DFT (r2SCAN) run on lanthanum nickel rhodium germanide (La2NiRhGe4) in Amm2, no. 38, (100) surface, terminated by LaNiGe2 over LaRhGe2 and, on the other side, terminated by LaRhGe2 over LaNiGe2 finished: mean surface energy γ = 1.13 J/m2, tensile surface stress averaged over both faces and all in-plane directions = 2.2 N/m
DFT (r2SCAN) run on Sc-Ag-Al compound Sc4AgAl3 in Pmmm, no. 47, (001) surface, terminated by ScAl over ScAl and ScAl and, on the other side, terminated by ScAg over ScAl finished: mean surface energy γ = 1.21 J/m2, tensile surface stress averaged over both faces and all in-plane directions = 1.3 N/m